Calculated properties

According to PET-MAD-S 1.6 (machine-learned potential), the neutral Ti$_{Hf}$ defect in ordered Hf$_{0.5}$Ti$_{0.5}$Si$_2$ (No. 22) (36-atom cell, μ$_i$ = μ$_i$(pure element)) has a ΔE$_f$ of -0.18 eV. According to r2SCAN+rVV10, the neutral Ge$_{Se}$ defect (site 1 of 3) in SnGe$_3$S$_2$Se$_2$ (No. 6) (32-atom cell, μ$_i$ = μ$_i$(pure element)) has a ΔE$_f$ of 2.44 eV. At the r2SCAN level, the neutral Cd$_{Hg}$ defect in Cd$_2$HgSeTe$_2$ (No. 156) (24-atom cell, μ$_i$ = μ$_i$(pure element)) (remark: doubtful: it includes the strain energy of another functional's geometry) shows a ΔE$_f$ of -0.76 eV. At the PBEsol level, the neutral Va$_{O}$ defect (next to 2 Sn) in barium zirconium tin oxide Ba$_2$ZrSnO$_6$ (No. 123) (30-atom cell, μ$_i$ = μ$_i$(pure element)) shows a ΔE$_f$ of 4.39 eV. According to LDA, the neutral Se$_{Te}$ defect (site 1 of 3) in ordered Sb$_2$Se$_{0.5}$Te$_{2.5}$ (No. 2) (30-atom cell, μ$_i$ = μ$_i$(pure element)) (remark: doubtful: it includes the strain energy of another functional's geometry) has a ΔE$_f$ of -0.10 eV. According to PBEsol, a neutral In vacancy (site 1 of 2) in ScIn2AlO6 (R3) (40-atom cell, from the pure elements) has a ΔE$_f$ of 8.25 eV. According to SevenNet-l3i5 (machine-learned potential), the neutral Va$_{La}$ defect (site 1 of 5) in lanthanum yttrium oxide La$_5$YO$_9$ (No. 8) (45-atom cell, μ$_i$ = μ$_i$(pure element)) has a ΔE$_f$ of 11.32 eV. At the PBEsol level, the neutral Va$_{N}$ defect (next to 1 Al and 3 Sc) in ordered Sc$_{0.5}$Al$_{0.5}$N (No. 156) (36-atom cell, μ$_i$ = μ$_i$(pure element)) shows a ΔE$_f$ of 4.20 eV. At the r2SCAN level, the neutral Va$_{N}$ defect (next to 4 Hf and 2 Ti) in ordered Hf$_{0.5}$Ti$_{0.5}$N (No. 123) (32-atom cell, μ$_i$ = μ$_i$(pure element)) shows a ΔE$_f$ of 3.87 eV. According to PBEsol, a neutral As vacancy in Al5P4As (I-4) (40-atom cell, from the pure elements) (remark: doubtful: it includes the strain energy of another functional's geometry) has a ΔE$_f$ of 4.26 eV. According to LDA, a neutral O vacancy (next to 2 Sb) in K3TaSb2O9 (P-3m1) (30-atom cell, from the pure elements) has a ΔE$_f$ of 3.48 eV. According to SevenNet-0 (machine-learned potential), the neutral H$_{i}$ defect in ordered Sn$_{0.75}$Si$_{0.25}$O$_2$ (No. 65) (24-atom cell, μ$_i$ = μ$_i$(pure element)) has a ΔE$_f$ of 0.64 eV. At the r2SCAN level, the neutral Va$_{Zn}$ defect in ordered Zn$_{0.25}$Cd$_{0.75}$S (No. 215) (32-atom cell, μ$_i$ = μ$_i$(pure element)) shows a ΔE$_f$ of 4.81 eV. At the PBEsol level, a neutral C-on-Si antisite (site 4 of 4) in SnSi4C5 (R3m) (30-atom cell, from the pure elements) shows a ΔE$_f$ of 4.07 eV. At the RPBE level, the neutral Va$_{Ge}$ defect (next to 4 Ge) in GeSi$_2$ (No. 156) (48-atom host supercell, Ge-rich regime) (remark: doubtful) shows a ΔE$_f$ of 2.03 eV. According to PBE, a neutral N vacancy (site 2 of 2) in ScGa2Al3N6 (C2/m) (36-atom cell, from the pure elements) has a ΔE$_f$ of 3.66 eV. According to PET-OMat-S+D3(BJ) (machine-learned potential), a neutral P vacancy in In2PAs (P3m1) (36-atom cell, from the pure elements) has a ΔE$_f$ of 2.20 eV. According to PBE, the neutral Va$_{S}$ defect (next to 1 Mg and 3 Zn) in magnesium zinc sulfide MgZn$_2$S$_3$ (No. 160) (24-atom cell, μ$_i$ = μ$_i$(pure element)) (remark: doubtful: it includes the strain energy of another functional's geometry) has a ΔE$_f$ of 3.60 eV. According to r2SCAN, the neutral Va$_{O}$ defect (2-fold site) in thortveitite-type Mn$_2$V$_2$O$_7$ (33-atom cell, μ$_i$ = μ$_i$(pure element)) (remark: not the ground state; doubtful: it includes the strain energy of another functional's geometry) has a ΔE$_f$ of 3.96 eV. According to SCAN, the neutral Na$_{Nb}$ defect in sodium tantalum niobium oxide Na$_2$TaNbO$_6$ (No. 148) (40-atom cell, μ$_i$ = μ$_i$(pure element)) (remark: doubtful: it includes the strain energy of another functional's geometry) has a ΔE$_f$ of 13.99 eV. According to PBEsol, a neutral Sb vacancy (8-fold site) in AgTa2Sb3 (P-4m2) (24-atom cell, from the pure elements) has a ΔE$_f$ of 2.99 eV. According to MACE-MPA-0+D3(BJ) (machine-learned potential), the neutral N$_{i}$ defect in Ge$_3$N$_4$ (No. 220) (28-atom host supercell, Ge-rich regime) has a ΔE$_f$ of 3.56 eV. According to PET-MAD-S 1.6 (machine-learned potential), the neutral Va$_{Mo}$ defect (site 2 of 2) in δ-MoN (No. 186) (32-atom host supercell, Mo-rich regime) has a ΔE$_f$ of 0.83 eV. At the PBE level, the neutral Hf$_{i}$ defect in magnesium hafnium tantalum oxide MgHfTa$_2$O$_8$ (No. 5) (24-atom cell, μ$_i$ = μ$_i$(pure element)) (remark: doubtful) shows a ΔE$_f$ of 3.22 eV.